r2SCAN meta-GGA run on Rb3PO4 [No. 62], (100) surface plane, O-terminated, with 2 Rb beneath finished: outward displacement of the outermost O atoms relative to the slab centre = -0.14 Å
r2SCAN+rVV10 run on Y6GaBi2 [No. 189], (10-10) surface plane, Y-terminated, with Bi beneath finished: outward displacement of the outermost Y atoms relative to the slab centre = -0.24 Å
r2SCAN+rVV10 run on Y6FeSb2 [No. 189], (10-10) surface plane, Y-terminated, with Sb and Y beneath finished: outward displacement of the outermost Y atoms relative to the slab centre = -0.21 Å
r2SCAN meta-GGA run on Ca9Sn3O2 [No. 164], (0001) surface plane, Ca3Sn-terminated, with O, Ca3Sn and O beneath finished: outward displacement of the outermost Ca atoms relative to the slab centre = 0.01 Å, outward displacement of the outermost Sn atoms relative to the slab centre = -0.09 Å
r2SCAN meta-GGA run on Sc2SeS2 [Immm], (010) surface, ending in Sc2SeS2 over Sc2SeS2 finished: outward displacement of the outermost Sc atoms relative to the slab centre = -0.16 Å, outward displacement of the outermost Se atoms relative to the slab centre = 0.41 Å, outward displacement of the outermost S atoms relative to the slab centre = 0.04 Å
r2SCAN meta-GGA run on Sc2RuAl3 [No. 194], (10-11) surface plane, terminated by a half-occupied layer of Ru, with 2 Al beneath finished: outward displacement of the outermost Ru atoms relative to the slab centre = -0.46 Å
r2SCAN meta-GGA run on LaZn2Al [No. 63], (110) surface plane, terminated by 2 Zn, with Al beneath finished: outward displacement of the outermost Zn atoms relative to the slab centre = -0.20 Å
r2SCAN meta-GGA run on TbTc2 [P63/mmc], (10-11) surface, ending in half a plane of Tc over TbTc finished: outward displacement of the outermost Tc atoms relative to the slab centre = -0.21 Å
r2SCAN meta-GGA run on HoRh2Si2 [No. 139], (103) surface plane, Rh-terminated, with Si beneath finished: outward displacement of the outermost Rh atoms relative to the slab centre = -0.21 Å
r2SCAN meta-GGA run on Pt3Cd [No. 65], (010) surface plane, terminated by a half-occupied layer of Pt, with PtCd beneath finished: outward displacement of the outermost Pt atoms relative to the slab centre = -0.28 Å
r2SCAN+rVV10 run on Bi10Se3 [No. 166], (01-12) surface plane, Se-terminated, with Bi, Bi, Bi and Bi beneath finished: outward displacement of the outermost Se atoms relative to the slab centre = -0.43 Å
r2SCAN meta-GGA run on Zr2Ir [No. 140], (101) surface plane, Zr-terminated, with Ir beneath finished: outward displacement of the outermost Zr atoms relative to the slab centre = -0.08 Å
r2SCAN meta-GGA run on ZnScRhO4 [Imma], (001) surface, ending in half a plane of Rh2O4 over Zn finished: outward displacement of the outermost Rh atoms relative to the slab centre = -0.12 Å
r2SCAN meta-GGA run on SrPd2Ge2 [No. 139], (103) surface plane, Pd-terminated, with Ge beneath finished: outward displacement of the outermost Pd atoms relative to the slab centre = -0.37 Å
r2SCAN meta-GGA run on Y6MoO12 [R-3], (21-34) surface, ending in Y6MoO12 over Y6MoO12 finished: outward displacement of the outermost Mo atoms relative to the slab centre = -0.36 Å
r2SCAN meta-GGA run on HfTi7N8 [No. 225], (110) surface plane, terminated by a half-occupied layer of Ti4N4, with HfTi3N4 beneath finished: outward displacement of the outermost N atoms relative to the slab centre = -0.16 Å, outward displacement of the outermost Ti atoms relative to the slab centre = -0.26 Å